Computed values

formula	system	method	remark	¹⁷O quadrupole coupling C_Q (eQV_zz/h) [MHz]
a-InGaZnO$_{4}$ model prepared by cooling at 270 K/ps	O atom (bonded to 1 In and 3 Zn; 2.79 Å from the defect) at an O vacancy holding one H (charge -1; as H on metal; the missing O was bonded to 2 In, 1 Ga and 1 Zn; nearest metals Ga at 1.8 Å, Zn at 1.9 Å, In at 2.3 Å, In at 3.5 Å and In at 3.6 Å)	HSE06 on r2SCAN geometries	such values missed their lab check; a learned potential made the glass; metals trap two of the electrons, and in HSE06 such forms are almost never as stable as charge +1; includes a lasting rearrangement of the glass; the sign means little, as η is near 1	-2.77